Within TASK, an O vacancy with added H near the interface of amorphous Al2O3 on β-Ga2O3(-201) (6.0 Å into the β-Ga2O3 from interface 1) (remark: one site in one model; the passivant doesn't stay bonded at the defect; its depth differs with its charge; the same calculation in HSE06 missed its lab check) is found to have a charge transition level (CTL) +3/+1 with the β-Ga$_2$O$_3$ VBM set to zero of 1.58 eV.

a vacant oxygen site near the boundary between amorphous SiO$_2$ and the ($\bar{2}$01) face of β-phase Ga$_2$O$_3$ (1.0 Å into the β-Ga2O3 from interface 1) was studied in DFT (r2SCAN) (remark: one site in one model; a metastable level in HSE06; the same calculation in HSE06 missed its lab check), where its charge transition level (CTL) +2/+1 with the β-Ga$_2$O$_3$ VBM set to zero equals 1.68 eV and its charge transition level (CTL) +1/0 with the β-Ga$_2$O$_3$ VBM set to zero equals 1.40 eV.